DFT results

Compound & Symmetry & System & Method & Result \\
\hline
ordered Ag2Te0.5Se2.5 & I4/m & - & Boltzmann equation in r2SCAN & mean phonon Γ/ω at 300 K (r2SCAN BTE) 18.60 % \\
Sr2Ge3O8 & C2/m & - & Boltzmann equation in r2SCAN & mean phonon Γ/ω at 300 K (r2SCAN BTE) 16.69 % \\
GeMoO4 & C2/m & temperature: 300 & Boltzmann equation in r2SCAN & mean phonon Γ/ω at 300 K (r2SCAN BTE) 0.81 %; ratio of coherence conductivity κc to total lattice thermal conductivity κL at 300 K (BTE with the r2SCAN functional) 1.50 % \\
CaGd2Te4 & C2/m & temperature: 300 & Boltzmann equation in r2SCAN+rVV10 & mean phonon Γ/ω at 300 K (r2SCAN BTE) 1.22 %; ratio of coherence conductivity κc to total lattice thermal conductivity κL at 300 K (BTE with the r2SCAN functional) 2.50 % \\
Ag2GeS3 & Cmc21 & - & Boltzmann equation in r2SCAN+rVV10 & mean phonon Γ/ω at 300 K (r2SCAN BTE) 19.30 % \\
calcium dicarbide & I4/mmm & - & Boltzmann equation in r2SCAN & mean phonon Γ/ω at 300 K (r2SCAN BTE) 54.88 % \\
Rb2Te2 & P-62m & - & Boltzmann equation in r2SCAN & mean phonon Γ/ω at 300 K (r2SCAN BTE) 8.94 % \\
Cd2Cl7Na3 & Cmc2_1 & - & Boltzmann equation in r2SCAN & mean phonon Γ/ω at 300 K (r2SCAN BTE) 12.49 % \\
AgCuHgS4Sn & I-4 & temperature: 300 & Boltzmann equation in r2SCAN & mean phonon Γ/ω at 300 K (r2SCAN BTE) 4.33 %; ratio of coherence conductivity κc to total lattice thermal conductivity κL at 300 K (BTE with the r2SCAN functional) 12.81 % \\
AgBHg2S4 & Pmn2_1 & - & Boltzmann equation in r2SCAN & mean phonon Γ/ω at 300 K (r2SCAN BTE) 9.90 % \\
SrAg2GeSe4 & I222 & - & Boltzmann equation in r2SCAN & mean phonon Γ/ω at 300 K (r2SCAN BTE) 8.97 % \\
Hg4Te3S & P-43m & temperature: 300 & Boltzmann equation in r2SCAN & mean phonon Γ/ω at 300 K (r2SCAN BTE) 21.47 % \\
Hg3Se2Te & Cc & - & Boltzmann equation in r2SCAN+rVV10 & mean phonon Γ/ω at 300 K (r2SCAN BTE) 22.06 % \\
HfLi2MgS4 & I-4m2 & - & Boltzmann equation in r2SCAN+rVV10 & mean phonon Γ/ω at 300 K (r2SCAN BTE) 13.90 % \\
cubic antiperovskite lithium oxide chloride & - & - & Boltzmann equation in r2SCAN & mean phonon Γ/ω at 300 K (r2SCAN BTE) 10.37 % \\
zinc-blende InSb & F-43m & temperature: 300 & Boltzmann equation in r2SCAN & mean phonon Γ/ω at 300 K (r2SCAN BTE) 0.99 %; ratio of coherence conductivity κc to total lattice thermal conductivity κL at 300 K (BTE with the r2SCAN functional) 0.66 % \\
AuGdTe2 & P-42_1m & - & Boltzmann equation in r2SCAN & mean phonon Γ/ω at 300 K (r2SCAN BTE) 35.92 % \\
NaTeTl & P4/nmm & - & Boltzmann equation in r2SCAN+rVV10 & mean phonon Γ/ω at 300 K (r2SCAN BTE) 8.00 % \\